DFT results

CaN₆ (space group P2₁/m, monoclinic) | GGA-PBEsol (remark: doubtful: two programs disagree under PBEsol) | energy of formation: -0.22 eV/atom; vs experiment: CaN6 (Fddd): formation enthalpy = 3.5 kcal/mol (298 K)
A15 V₃Ga, under biaxial strain of +1.5% in the (001) plane | GGA-PBEsol | volume: 13.3 Å³/atom
RuMo₂Al (space group Ama2, orthorhombic) | WC | density of states within about 0.2 eV of the Fermi level: 0.760 states/eV per atom
CoNi₃Cu₈ (space group P-3m1, trigonal) | r²SCAN | energy of formation: 0.04 eV/atom
Cd₃STeSe (space group Cm, monoclinic) | PBEsol+D3 (remark: doubtful: it includes the strain energy of another functional's geometry) | energy of mixing from Cd3STe2 and Cd3SSe2 in the P3m1 structure: 3.924 meV/atom
TiCu₃ (space group Pm-3m, cubic) | GGA-PBEsol | bulk modulus: 147 GPa
MnSi₂ (space group Fm-3m, cubic) | MACE-MPA-0 (machine-learned potential) | energy of formation: -0.08 eV/atom
Y₃PtAl₃Si₂ (space group P-62m, hexagonal) | SG4 | bulk modulus: 108 GPa
MgCdZn₂S₄ (space group P-42m, tetragonal), lattice fixed to that of MgCdZn₂Se₄ | r²SCAN | calculated smallest direct gap: 2.032 eV
WMoSe4 (space group Cm), at 6 GPa | PET-OMAD-S+D3(BJ) (machine-learned potential) (remark: without LO-TO splitting) | top optical phonon: 356 cm-1
Sc2RuCo (space group P4/mmm) | SevenNet-0 (machine-learned potential) (remark: without LO-TO splitting) | top optical phonon: 263 cm-1
AlB₂N₃ (space group I-4m2, tetragonal) | SevenNet-0 (machine-learned potential) | volume: 7.4 Å³/atom
Si2Se2SO (space group C2) | MACE-MPA-0+D3(BJ) (machine-learned potential) | energy of mixing from Si2S3O and Si2Se3O in the C2 structure: 3.409 meV/atom
AuInSn (space group R-3m, rhombohedral) | HSE06 | energy of formation: -0.18 eV/atom
VRh3 (space group Pm-3m), +0.75% uniaxial strain along [111] | PBEsol+DMFT | largest lasting moment of a d shell in the paramagnet: 0.140 μB | largest instantaneous moment of a d shell: 1.861 μB | mass enhancement of the quasiparticles: 1.204
CaMgLaAg (space group P4mm, tetragonal) | HSE06 | density of states within about 0.2 eV of the Fermi level: 0.598 states/eV per atom | shear modulus (Hill average): 17.56 GPa | Young's modulus (Hill average): 44.84 GPa | elastic constant C11: 46.98 GPa | elastic constant C12: 29.43 GPa | elastic constant C13: 24.62 GPa
TiRuPtAl (space group F-43m) | HSE06 (remark: doubtful: it includes the strain energy of another functional's geometry) | energy of formation: -1.05 eV/atom
PdSe₅ (space group P2/m, monoclinic) | LDA | volume: 20.4 Å³/atom
In₄HgSeTe₂ (space group P2/m, monoclinic), pressure: 1 GPa | PET-MAD-S 1.6 (machine-learned potential) (remark: without LO-TO splitting) | top optical phonon: 126 cm-1
CuAgIn₂S₂Se₂ (space group P1, triclinic) | HSE06 | density: 5.228 g/cm³ | mean distance to the nearest neighbour: 2.438 Å | lattice constant a: 5.841 Å | lattice constant b: 5.846 Å | lattice constant c: 7.097 Å | mean distance from Ag to its 4 nearest neighbours: 2.608 Å
NiPd₃O₄ (space group Fmmm, orthorhombic) | r²SCAN | density: 7.762 g/cm³ | mean distance to the nearest neighbour: 1.942 Å | lattice constant a: 5.865 Å | lattice constant b: 6.124 Å | lattice constant c: 10.53 Å | mean distance from Pd to its 4 nearest neighbours: 2.031 Å
La₂NiPtBi₂ (space group P-4m2, tetragonal) | HSE06 (remark: doubtful: it includes the strain energy of another functional's geometry) | energy of mixing from LaNiBi and LaPtBi in the F-43m structure: 12.53 meV/atom
Ga₃AlSb₄ (space group Amm2, orthorhombic) | PBEsol+D3(BJ) (remark: doubtful: it includes the strain energy of another functional's geometry) | energy of formation: -0.06 eV/atom
Cs₃AsS₃ (space group R3m, rhombohedral) | PET-MAD-S 1.6+D3(BJ) (machine-learned potential) | shear modulus (Hill average): 8.14 GPa | Young's modulus (Hill average): 20.97 GPa | elastic constant C11: 23.20 GPa | elastic constant C12: 7.21 GPa | elastic constant C13: 13.69 GPa | elastic constant C33: 45.35 GPa